the MgCdZnSe3 (010) surface (#44) (film thickness 4.2 Å) was studied in DFT-PBEsol, where its electron affinity equals 3.68 eV. Within DFT-PBEsol, the alpha-copper(I) tetrabromoaluminate (101) surface (film thickness 15.0 Å) is found to have an electron affinity of 3.32 eV. Within DFT-PBEsol, the FeBi2HfO6 (010) surface (#14) (film thickness 6.0 Å) is found to have an electron affinity of 3.83 eV. the Ca5MgS6 (010) surface (#12) (film thickness 17.7 Å) was studied in DFT (LDA), where its electron affinity equals 2.47 eV. Neutral V_S (site 2 of 4) in a sheet of ordered Hf0.8Zr0.2S1.6Te0.4 (supercell of 30 atoms) was studied in HSEsol+SOC, where its electron affinity equals 4.64 eV. the NaAlSe2 (001) surface (#12) (film thickness 16.9 Å) was studied in DFT-PBEsol, where its electron affinity equals 3.65 eV. Within DFT-PBEsol, the LiBa2CuP2 (11-20) surface (#187) (film thickness 4.3 Å) is found to have an electron affinity of 1.66 eV. Within DFT-r2SCAN, the cubic Rb3Bi (110) surface (film thickness 6.3 Å) is found to have an electron affinity of 1.89 eV. the SrCaAuN (110) surface (#63) (film thickness 10.8 Å) was studied in HISS, where its electron affinity equals 2.16 eV. the ordered In0.5GaAl0.5S3 (001) surface (#15) (film thickness 12.4 Å) was studied in DFT-PBEsol, where its electron affinity equals 4.85 eV. Within TASK, the (11-20) surface of LaCuS2 (P3m1) (6.1 Å film) is found to have an electron affinity of 1.80 eV. the InGaS2Se (010) surface (#8) (film thickness 7.6 Å) was studied in DFT-HSE06, where its electron affinity equals 3.94 eV. the RbTlS (110) surface (#12) (film thickness 12.6 Å) was studied in DFT-r2SCAN, where its electron affinity equals 2.12 eV. Within DFT-HSE06, the (11-20) surface of LiSbO3 (R-3c) (10.4 Å film) is found to have an electron affinity of 5.74 eV. The (010) surface of GaTaO4 (Pna21) (13.9 Å film) was studied in EV93, where its electron affinity equals 3.93 eV. the ordered Sc0.5In0.5N (11-20) surface (#156) (film thickness 5.3 Å) was studied in DFT-r2SCAN, where its electron affinity equals 3.47 eV. the Mg3SnSe4 (100) surface (#121) (film thickness 15.4 Å) was studied in DFT-r2SCAN, where its electron affinity equals 5.50 eV. Within HSE12, the (010) surface of BaTeI (Immm) (9.7 Å film) is found to have an electron affinity of 3.07 eV. the Al5NP3As (010) surface (#44) (film thickness 3.8 Å) was studied in HSE12, where its electron affinity equals 3.58 eV. the Hg2ZnS3 (100) surface (#36) (film thickness 18.1 Å) was studied in rMS-RPBEl, where its electron affinity equals 4.56 eV. Within DFT (LDA), the In3P2As (100) surface (#31) (film thickness 8.4 Å) is found to have an electron affinity of 4.14 eV. S_Te in a sheet of ScTeI (1 of 12 replaced) was studied in DFT (LDA) (remark: doubtful), where its electron affinity equals 4.69 eV. The (110) surface of CdSbO2Cl (P21/m) (6.6 Å film) was studied in DFT-HSE06, where its electron affinity equals 3.39 eV. Within WC, the BaCaGe (100) surface (#62) (film thickness 17.0 Å) is found to have an electron affinity of 2.81 eV.